- H-precovered 4H-SiC(0001) surface with bilayer steps, bare only where the reaction needs open sites, reaction PH3(g) → PH2* + H* (dissociative adsorption) at two neighbouring atoms of a step's edge (bare C and bare C), 2.62 nm² cell: r2SCAN+rVV10 (remark: not checked against measurements) adsorption energy before reaction, E(adsorbed) − E(separated) -1.46 eV, reaction energy relative to the separated reactants -3.41 eV
- monoclinic (P21/c) Hf0.5Zr0.5O2 with Pb on 9.38% of the cation sites and compensating vacancies on 4.69% of the O sites, stress-free, one quasi-random Zr15Hf14Pb3O61 cell: DFT (r2SCAN) (remark: not checked against measurements) orientationally averaged ε∞ 4.84
- As dangling bond (backed by one Al, one Ga and one In) with added F near the interface of Al2O3 on As-terminated In0.5Ga0.5As(001), 0.8 Å into the In0.5Ga0.5As from interface 2, the lower As-terminated (001) face of In0.5Ga0.5As against Al2O3: DFT (r2SCAN) (remark: one site in one model; the defect moves or rebonds away from this site; the site was built around H, so may be tight; a lower structure may be missing; the passivant doesn't stay bonded at the defect; not checked against measurements) energy cost of removing the bound F as a free atom with the Fermi energy at the valence band edge Ev of In0.5Ga0.5As 4.43 eV, energy cost of removing the bound F as a free atom with EF at mid-gap of In0.5Ga0.5As 4.62 eV
- amorphous Al2O3 with 7.2 F per nm², Al atom (bonded to 2 C, and to F of the surface) of intact adsorbed AlEt3, coverage 0.90 per nm²: HSE06 ΔSCF on r2SCAN+rVV10 geometries (remark: its lab check passed, but had no case like this; one small patch, and a learned potential made the glass; the surface is metastable, as it has a lower form; partly dissociated, with a bond stretched by over 18%; its calibration, in a metal, may not carry over; a bond of the surface opens) aluminum 2p3/2 ionisation energy referred to the adsorbate-free surface's vacuum level after calibration against a single measured line 80.41 eV
- hydroxylated bixbyite Y2O3(111) with 3.1×10¹⁴ cm⁻² bridging OH groups, reaction O-H* + HfCl4 → O-HfCl3* + HCl (first ligand exchange), 1.94 nm² cell: rev-vdW-DF2//r2SCAN+rVV10 (remark: not checked against measurements; other bonds change too) energy of reaction between isolated reactants and isolated products -1.38 eV, reaction energy from separated reactants to adsorbed products, before desorption -1.78 eV, energy of desorption of the gaseous product 0.40 eV
- clean (110) surface of molybdenum, MoO2Cl2 adsorbed on a full inhibitor layer of methanesulfonic acid (bound by MeSO3H → CH3SO3* + ½ H2; 5.9 per nm²), less one molecule per cell,, 1.54 nm² cell: r2SCAN+rVV10 (remark: not checked against measurements; the reference layer relaxed to a lower form) E_ads of the molecule (negative = bound) -1.35 eV
- substitutional N at the O site in a-InGaZnO with In:Ga:Zn = 2:1:1, mean over 3 sites with 3 In + 1 Zn around the defect's anion, Fermi level at the conduction band minimum, against ½N2 and ½O2: hybrid DFT (HSE06) (remark: a learned potential made the glass; not checked against measurements, and a related check on crystals missed) energy required to form the defect in charge state -1 4.01 eV
- ScI2 adsorbed on Al3Sc(111) exposing both Al and Sc atoms: r2SCAN+rVV10//rev-vdW-DF2 (remark: the same calculation in rev-vdW-DF2 missed its lab check) formation energy (reference species: Sc(s), HI(g), H2(g)) -5.38 eV
- gaseous Ta(OEt), name: ethoxotantalum: r2SCAN-D4//ωB97X-D3(BJ) (remark: not checked against measurements; a ground state's spin is unsure) adiabatic ionisation potential (AIP) 6.12 eV
- ZrO2 in the polar orthorhombic Pca2_1 structure with La replacing 6.25% and Si replacing 3.12% of the cations, charge-balanced by vacancies on 1.56% of the O sites, stress-free, one quasi-random Zr29La2SiO63 cell: r2SCAN+rVV10 mean strain-clamped static permittivity, electronic plus ionic 30.9, clamped static relative permittivity along a (long axis) 26.6, b-axis static k value at fixed strain 29.6, static dielectric tensor component ε33 at fixed strain, with 3 along the polar axis c 36.5
- the reaction Ni(dmap)* + H* → Ni* + Hdmap* on Ni-terminated δ-Ni2Si(100) (axes b < a < c), Hdmap: 1-dimethylamino-2-propanol, dmap: 1-dimethylamino-2-propoxide: optB88-vdW//rev-vdW-DF2 (remark: the same calculation in rev-vdW-DF2 missed its lab check; the saddle is only one stage's, and another may be higher; DFT didn't follow the whole path) activation energy relative to the separately adsorbed reactants 1.36 eV
- amorphous Si2N2O with 1.7 NH2, 3.4 OH and 3.4 NH per nm², reaction AsH3 → AsH2* + H* (with the H going to the surface's N or O, opening one of the surface's Si-N bonds), 1.18 nm² cell, gas at 10 Pa: transition-state theory on rev-vdW-DF2//r2SCAN+rVV10 (remark: this method missed its lab check on sticking probabilities; its edge-sharing tetrahedra may be unusually reactive; one patch of a glass that a learned potential made; the product can fall back, so it assumes a further step that takes 1 s; the slab has a lower form) log10 of net reaction events per site per second at 150 °C, disregarding competing reactions -17.8, log10 of net reaction events per site per second at 250 °C, disregarding competing reactions -14.2, log10 of net reaction events per site per second at 350 °C, disregarding competing reactions -12.2, log10 of net reaction events per site per second at 450 °C, disregarding competing reactions -12.0
- HfAl3 (space group No. 139), randomly placed Al vacancies, D022 structure, 6.2 per 100 lattice sites, or 8% of the Al sites, atoms at rest, averaged over directions: r2SCAN + Kubo-Greenwood on PBEsol geometries (remark: not checked against measurements) residual electrical resistivity 112 μΩ-cm, specific residual resistivity of the defects ρ0/c 18 μΩ cm per % of sites
- RuCp2 adsorbed on bare TiN(111), ending in Ti, coverage 1.08 per nm², reacted: split into RuC10H8 (on Ti) and 2 × H (on Ti), 2 Ru-C and 2 C-H bonds opened: rev-vdW-DF2 (remark: the same calculation in r2SCAN+rVV10 missed its lab check; other products may be lower) reactive adsorption energy from the gas (negative if exothermic) -7.01 eV
- clean (111) surface of copper, reaction Hf(NO3)4 → HfN4O12* (with its ring open) at a full inhibitor layer of acetylacetone (enol) (bound by Hacac → C5H7O2* + ½ H2; 2.7 per nm²), 1.48 nm² cell, gas at 10 Pa: transition-state theory on rev-vdW-DF2//r2SCAN+rVV10 (remark: not checked against measurements; the inhibitors move aside, over an unknown barrier; with estimated vibrations) log10 of net reaction events per site per second at 150 °C, disregarding competing reactions 4.1, log10 of net reaction events per site per second at 250 °C, disregarding competing reactions 4.0, log10 of net reaction events per site per second at 350 °C, disregarding competing reactions 4.0
- surface-bound SiHF3 on IrSi (011) in the b < a < c axis setting, Si-terminated: optB88-vdW//rev-vdW-DF2 (remark: the same calculation in rev-vdW-DF2 missed its lab check on binding energies) adsorption free energy in the harmonic approximation at 200 °C and 10 Pa 0.79 eV, adsorption free energy in the harmonic approximation at 300 °C and 10 Pa 1.00 eV, adsorption free energy in the harmonic approximation at 400 °C and 10 Pa 1.21 eV
- substitutional fluorine impurity (F_O) in amorphous InGaZnO4 prepared by melt quenching at 270 K/ps, at an O site originally bonded to Ga at 1.84 Å, Zn at 1.98 Å, Zn at 2.15 Å, In at 2.20 Å: HISS (remark: a learned potential made the glass; not checked against measurements; one site in one model) reaction energy ΔE for V_O (charge 0) + ½F2 → filled site (charge +1) with EF at the conduction band minimum (negative if favourable) -4.22 eV, reaction energy ΔE for V_O (charge +2) + ½F2 → filled site (charge +1) with EF at the conduction band minimum (negative if favourable) -5.89 eV
- Si(nPr)Cl3 adsorbed on bare Co(0001), coverage 1.19 per nm², intact: r2SCAN+rVV10 (remark: at best metastable, as a reacted form is lower in r2SCAN+rVV10) sum of the net atomic Bader charges over the adsorbate -0.07 e, work function shift upon adsorption -0.74 eV, modulus of the adsorbate's Hirshfeld-projected spin magnetic moment 0.07 μ_B
- am-In2O3, O atom (bonded to 3 In; 3.71 Å from the defect) at interstitial H (charge -1; as a hydroxyl; nearest metals In at 2.6 Å, In at 2.7 Å, In at 2.8 Å, In at 2.9 Å and In at 3.0 Å): LAK on r2SCAN geometries (remark: such values missed their lab check; a learned potential made the glass; metals trap two of the electrons, and in HSE06 such forms are almost never as stable as charge +1; includes a lasting rearrangement of the glass) C_Q(¹⁷O) -4.02 MHz
- Ru2Al3 (space group I4/mmm), 0.2 at.% excess Ru: RPBE + dilute-defect thermodynamics (remark: the same calculation in r2SCAN missed its lab check on diffusion in compounds; uses lower magnetic states in which it wasn't relaxed) effective activation energy for Al-vacancy-mediated diffusion in the basal plane at 300 °C (formation + migration) 2.07 eV, effective activation energy for Ru-vacancy-mediated diffusion in the basal plane at 300 °C (formation + migration) 5.24 eV, effective activation energy for diffusion in the basal plane via the Al antisite-vacancy pair at 300 °C (formation + migration) 8.44 eV, effective activation energy for diffusion in the basal plane via the Ru antisite-vacancy pair at 300 °C (formation + migration) 1.70 eV, total effective activation energy for diffusion perpendicular to the c axis by vacancy pairs (divacancies) at 300 °C, formation plus migration 5.10 eV, effective activation energy of diffusion perpendicular to the c axis at 300 °C, Al interstitial mechanism, formation and migration included 5.55 eV
- gas-phase dissociation SnF4(NHMe2) → SnF4 + HNMe2: ωB97M-V//ωB97X-D3(BJ) (remark: not checked against measurements) bond dissociation energy D_0 1.45 eV
- polar orthorhombic (Pca21) Hf0.5Zr0.5O2 with uncompensated vacancies on 1.56% of the O sites, (001) film at +2% biaxial strain, one quasi-random Hf16Zr16O63 cell: r2SCAN+rVV10 average volume per cation 34.37 Å3, average anion off-centring along the polar direction, relative to the fluorite sites 0.276 angstrom, average in-plane stress (positive = tensile, negative = compressive) 8.4 GPa
- clean Si(111)-2×2 with adatoms, band of the Si-Cl stretch of Cl bonded to Si (2 modes per cell) at the reacting site after the step SiH2Cl2(g) → SiH2Cl* + Cl* (at an adatom and the nearest rest atom (bare Si and bare Si)), 1.5 nm² cell: r2SCAN+rVV10 (remark: the product may have lower forms) mean harmonic wavenumber weighted by IR intensity 535 1/cm, harmonic wavenumber with deuterium substituted for hydrogen 528 1/cm
- 3R-MoS2, fluorine interstitial: r2SCAN+rVV10 with HSE06 band edges (remark: a lower state may be missing) E(+1/−1) - E_VBM 0.27 eV, E_CBM - E(+1/−1) 1.15 eV
- amorphous In-Ga-Zn oxide (In:Ga:Zn = 4:2:3), Zn atom (bonded to 4 O; 2.54 Å from the defect) at interstitial H (charge -1; as a hydroxyl; nearest metals In at 2.3 Å, Zn at 2.5 Å, In at 2.6 Å, Zn at 2.8 Å and In at 2.9 Å): HSE06 on r2SCAN geometries (remark: such values missed their lab check; a learned potential made the glass; metals trap two of the electrons, and in HSE06 such forms are almost never as stable as charge +1; includes a lasting rearrangement of the glass) ⁶⁷Zn quadrupolar coupling constant C_Q 14.5 MHz
- m-HfO2, oxygen-site bromine, charge +1, on the O site with 3 Hf at 2.04 to 2.14 Å, atom: Hf with 6 O at 2.03 to 2.23 Å and 1 Br at 2.69 Å, 2.7 Å from the defect: r2SCAN ΔSCF (remark: such values missed their lab check, which had only other elements; the frozen core may make Hf's shifts 10 to 20% too large) ΔEB(Hf 4f) relative to the perfect crystal 0.39 eV, Hf 4f initial-state CLS vs. defect-free bulk 0.49 eV, screening contribution to the Hf 4f binding-energy shift with respect to the pristine crystal -0.10 eV
- NH2/NH-terminated β-Si3N4(0001) (6.0 NH2 nm⁻², 6.0 NH nm⁻²), reaction N-SiH2(NEt2)* + NH3 → N-SiH2(NH2)* + HNEt2 (co-reactant's ligand exchange; following N-H* + SiH2(NEt2)2 → N-SiH2(NEt2)* + HNEt2; the grafted Si is bonded to one NH of the surface), 1.50 nm² cell: rev-vdW-DF2//r2SCAN+rVV10 (remark: not checked against measurements) adsorption energy before reaction, E(adsorbed) − E(separated) -0.25 eV, energy of reaction between isolated reactants and isolated products 0.12 eV, reaction energy from separated reactants to adsorbed products, before desorption -0.19 eV, energy of desorption of the gaseous product 0.31 eV
- amorphous Ga-Zn mixed oxide with a molar Ga-to-Zn ratio of 1:2, metal atom (of those within 4 Å) whose 1s level changes most at an O vacancy (charge +2): r2SCAN ΔSCF (remark: not checked against measurements; a learned potential made the glass; some sites include a lasting rearrangement of the glass) 1-standard-deviation spread of the Zn 2p XPS chemical shift over the 6 sites at which that atom is zinc 0.30 eV
- the gas-phase dissociative ionization e⁻ + SnMe2F2 → SnMeF2 + CH3⁺ + 2 e⁻: PBE0-D3(BJ)//ωB97X-D3(BJ) (remark: not checked against measurements) thermochemical reaction threshold ΔE(0 K) 12.84 eV
- product complex of the gas-phase reaction Si(CH3)2(N(CH3)2)2 + Si(OH)(NH2)3 → Si(CH3)2(N(CH3)2)(OSi(NH2)3) + HN(CH3)2, singlet; second reactant: a molecular model of a silanol on nitride; surface modeled: silicon nitride: ωB97M-V//ωB97X-D3(BJ) (remark: not checked against measurements) enthalpy at 298 K with respect to the infinitely separated reactants -98.1 kJ/mol
- CuAl2 (space group I4/mcm), W on Al's site: PBEsol + defect scattering theory (remark: not checked against measurements) Δρ0,avg/c in the dilute limit 16.8 μΩ cm per at.%
- adatom of H on the S face on free-standing monolayer WSSe (Janus 2H): r2SCAN+rVV10 (remark: the same atoms are lower as another defect; such values missed their lab check) E(+1/0) - E_VBM 1.14 eV, E_CBM - E(+1/0) 0.71 eV, vacuum-referenced (+1/0) charge transition level -4.53 eV, E(0/−1) - E_VBM 1.83 eV, E_CBM - E(0/−1) 0.02 eV, vacuum-referenced (0/-1) charge transition level -3.83 eV